{"compound": "tetragonal TiSi₃C₄", "space_group": "P4̄m2, #115", "system": "biaxially strained by +1% in the (001) plane", "method": "r²SCAN", "reciprocal of the direction-averaged inverse hole effective mass [m0]": 0.654, "E_strain [meV per atom]": 2.365, "mean biaxial stress (tension positive) [GPa]": 3.708}
{"compound": "rock-salt potassium bromide", "method": "r²SCAN", "reciprocal of the direction-averaged inverse hole effective mass [m0]": 1.410}
{"compound": "hexagonal lanthana", "method": "RPBE", "remark": "doubtful", "reciprocal of the direction-averaged inverse hole effective mass [m0]": 1.931}
{"compound": "tetragonal ordered Mg₀.₂₅Zn₀.₇₅Se", "space_group": "I4̄2m, #121", "method": "PBE+D3(BJ)", "reciprocal of the direction-averaged inverse hole effective mass [m0]": 0.297}
{"compound": "zinc-blende InP", "space_group": "F-43m", "system": "+1% biaxial strain in the (111) plane", "experiment": "unstrained InP (F-43m): hole mass = 0.6 m_e (300 K)", "method": "GGA-PBEsol", "reciprocal of the direction-averaged inverse hole effective mass [m0]": 0.100, "E_strain [meV per atom]": 2.142, "mean biaxial stress (tension positive) [GPa]": 1.357}
{"compound": "hexagonal lithium phosphide", "space_group": "P6₃/mmc, #194", "method": "GGA-PBEsol", "reciprocal of the direction-averaged inverse hole effective mass [m0]": 0.638}
{"compound": "B2SbP", "space_group": "P-4m2", "method": "LDA", "reciprocal of the direction-averaged inverse hole effective mass [m0]": 0.251, "formation energy referenced to the F4̄3m phases of BP and BSb [meV per atom]": 132.2}
{"compound": "rhombohedral magnesium germanium nitride", "space_group": "R3̄m, #166", "method": "GLLB-SC", "reciprocal of the direction-averaged inverse hole effective mass [m0]": 0.793}
{"compound": "rock-salt strontium telluride", "space_group": "Fm3̄m, #225", "system": "+2.4% (110) biaxial strain, out-of-plane dimension fixed", "method": "WC", "reciprocal of the direction-averaged inverse hole effective mass [m0]": 0.340}
{"compound": "diamond (carbon)", "system": "biaxially strained by -1% in the (001) plane", "experiment": "C (diamond, Fd-3m): hole mass = 1.1 m_e (single crystal, effective mass from Hall data, natural p-type, Hall measurements)", "method": "revPBE", "reciprocal of the direction-averaged inverse hole effective mass [m0]": 0.338}
{"compound": "cubic Li₈Te₃O", "space_group": "Pm3̄m, #221", "method": "GGA-PBEsol", "reciprocal of the direction-averaged inverse hole effective mass [m0]": 0.602, "highest zone-center phonon frequency of the computed cell [1/cm]": 488.8}
{"compound": "rorisite (CaFCl)", "space_group": "P4/nmm", "system": "+3% biaxial strain in the (001) plane, other dimensions held", "method": "r²SCAN", "remark": "doubtful", "reciprocal of the direction-averaged inverse hole effective mass [m0]": 6.649}
{"compound": "2H-silicon carbide", "space_group": "P6₃mc, #186", "system": "shear strain of +2.25% between the [0001] and [112̄0] directions", "experiment": "unstrained SiC (α, hexagonal, P63mc): hole mass = 1 m_e", "method": "GFN1-xTB (tight binding)", "reciprocal of the direction-averaged inverse hole effective mass [m0]": 1.046, "E_strain [meV per atom]": 1.918, "shearing stress [GPa]": 2.413}
{"compound": "rhombohedral ordered In₀.₅Al₀.₅N", "space_group": "R3m, #160", "system": "biaxially strained by +1.6% in the (0001) plane", "method": "GGA-PBE", "reciprocal of the direction-averaged inverse hole effective mass [m0]": 0.331}
{"compound": "tetragonal ZnMg₂O₃", "space_group": "I4/mmm, #139", "system": "biaxially strained by +0.75% in the (001) plane", "method": "GGA-PBEsol", "reciprocal of the direction-averaged inverse hole effective mass [m0]": 0.850, "G_H [GPa]": 101.5, "Young's modulus E in the Hill approximation [GPa]": 251.6, "C11 [GPa]": 297.7, "C12 [GPa]": 59.76}
{"compound": "tetragonal ZnSr₂N₂", "space_group": "I4/mmm, #139", "method": "rev-vdW-DF2", "remark": "doubtful", "reciprocal of the direction-averaged inverse hole effective mass [m0]": 0.764}